{"compound": "AsHgNa", "space_group": "P4/nmm", "method": "r²SCAN", "relative energy of the half-Heusler phase [meV/atom]": -61}
{"compound": "NaSrAs", "space_group": "P4/nmm", "method": "r²SCAN", "relative energy of the half-Heusler phase [meV/atom]": 0.0}